First-principles data

monoclinic PuPbNa$_2$Te$_4$ (space group P2/m, no. 10) by r2SCAN+rVV10 → electron effective mass m$_e$* along the a direction 6.3 mₑ, electron effective mass along the b axis 13 mₑ, conduction-band effective mass normal to the (001) plane 14 mₑ
trigonal PdNi$_2$Te$_6$ (space group P$\bar{3}$1m, no. 162) by r2SCAN+rVV10 → computed energy gap 0.0 eV
triclinic C$_{12}$OBr$_{10}$ (space group P$\bar{1}$, no. 2) by r2SCAN+SOC → valence-band spin splitting 0.00 meV, spin-splitting coefficient α$_{VB}$ 0.00 eV Å, conduction-band spin splitting 0.00 meV, spin-splitting coefficient α for conduction electrons 0.00 eV Å
trigonal Cu$_2$SrRb$_3$Cl$_9$ (space group P$\bar{3}$m1, no. 164) by r2SCAN+rVV10 → heat of formation -1.8 eV per atom
hexagonal GaCuMg$_{14}$ (space group P$\bar{6}$m2, no. 187) by r2SCAN meta-GGA (remark: metallic, and in good metals electrons carry most of the heat) → Pugh's ductility index (B/G) 1.77, longitudinal sound velocity 5.72 km/s, S-wave velocity V$_S$ 3.25 km/s, average acoustic velocity 3.61 km/s, Debye temperature 390 K, κ$_{min}$ 0.90 W/(m K)
Y2MgPdO6 (space group P21/c) by HSE06 hybrid DFT → computed minimum vertical gap between the valence and conduction bands 3.48 eV, computed E$_g$^SOC 3.45 eV
Sc6GeS4 (space group Cmcm) by r2SCAN meta-GGA → Sc 3d electron count per atom (filled states) 2.0, barycentre of the filled part of the Sc 3d band referenced to the Fermi energy -2.85 eV, Ge 4s electron count per atom (filled states) 1.4, barycentre of the filled part of the Ge 4s band referenced to the Fermi energy -8.74 eV, Ge 4p electron count per atom (filled states) 3.5, barycentre of the filled part of the Ge 4p band referenced to the Fermi energy -2.43 eV
LaCuW2O8 (space group P-1) by r2SCAN meta-GGA → stiffness coefficient c$_{44}$ 37.8 GPa, stiffness coefficient c$_{55}$ 36.3 GPa, stiffness coefficient c$_{66}$ 33.6 GPa, stiffness coefficient c$_{14}$ 11.5 GPa, stiffness coefficient c$_{15}$ 16.4 GPa, stiffness coefficient c$_{16}$ 15.7 GPa
cubic GaZrRu$_2$ (space group Fm$\bar{3}$m, no. 225) by r2SCAN meta-GGA → interband part of Im ε(ω) at a photon energy of 3 eV 16, interband part of Im ε(ω) at a photon energy of 5 eV 13
epsilon-Ag3Sn (space group Pmmn) by r2SCAN meta-GGA → mean Ag Bader volume 18.1 Å³, mean Sn Bader volume 20.8 Å³
monoclinic TiBaF$_5$ (space group C2/c, no. 15) by HSE06 hybrid DFT → computed minimum vertical gap between the valence and conduction bands 3.61 eV
monoclinic ordered Bi$_2$Se$_{0.5}$S$_{2.5}$ (space group C2/m, no. 12) by GW (G0W0@r2SCAN) → computed minimum vertical gap between the valence and conduction bands 1.08 eV, VBM quasiparticle weight Z 0.73, spectral weight of the quasiparticle peak at the CBM 0.77, computed E$_g$^SOC 0.50 eV, computed minimum direct band gap with spin-orbit coupling 0.53 eV
rhombohedral La$_7$NBr$_{12}$ (space group R$\bar{3}$, no. 148) by r2SCAN+rVV10 → saturation magnetisation μ_0M_s 0.036 T, spin polarization ratio at the Fermi level -73 %
tetragonal MnRh$_2$Ge (space group P4/mmm, no. 123) by r2SCAN meta-GGA → Rh 4d electron count per atom (filled states) 8.5, barycentre of the filled part of the Rh 4d band referenced to the Fermi energy -2.99 eV, Mn 3d electron count per atom (filled states) 5.5, barycentre of the filled part of the Mn 3d band referenced to the Fermi energy -3.05 eV, Ge 4s electron count per atom (filled states) 1.4, barycentre of the filled part of the Ge 4s band referenced to the Fermi energy -9.94 eV
In2GaAlTe4 (space group C2) by r2SCAN+rVV10 (remark: elastically unstable) → stiffness coefficient c$_{46}$ -1.3 GPa
shandite-type Pb$_2$Pd$_3$Se$_2$ by r2SCAN meta-GGA → reflectance (λ = 450 nm) 48 %, reflectance (λ = 550 nm) 48 %, reflectance (λ = 633 nm) 47 %, reflectance (λ = 650 nm) 47 %